Q: What does HSE give for B on N's site next to Si on B's site in h-BN (P63/mmc) (at the measured lattice, charge 0, spin 1/2, about Cs symmetry, nucleus: B with 2 N at 1.45 to 1.46 Å and 1 B at 1.61 Å, 1.61 Å from the atom with the most spin, mean of 2 alike)?
A: The C$_Q$(¹¹B) is 4.27 MHz, the quadrupole asymmetry parameter is 0.33, the integrated spin magnetization in the atom's Voronoi volume is 0.058 electrons, the local s-channel spin population (PAW-sphere projection) is -0.003 electrons and the integrated p spin density inside the atomic PAW sphere is 0.013 electrons.